| crystal | system | theory | remark | log₁₀ of the uptake-rate ratio of TiN(100) to Si3N4 at 150 °C | log₁₀ of the uptake-rate ratio of TiN(100) to Si3N4 at 250 °C | log₁₀ of the uptake-rate ratio of TiN(100) to Si3N4 at 350 °C |
|---|---|---|---|---|---|---|
| bare TiN(100) versus amorphous Si3N4 with 4.3 NH2 and 4.3 NH per nm² | initial uptake of tricarbonyl(2,3-dimethylbutadiene)ruthenium after the inhibitor butanethiol (100 Pa; a layer with a one-molecule gap in each cell wherever it stays), precursor at 10 Pa | transition-state theory on r2SCAN+rVV10 (no better than guessing on published processes) | this method missed its lab check on sticking probabilities; first steps on ideal surfaces, not a film's selectivity; one patch of a glass that a learned potential made; the slab has a lower form; this approach missed its lab check on selectivity; uptake on TiN(100) is rough | -17.2 | -14.5 | -12.7 |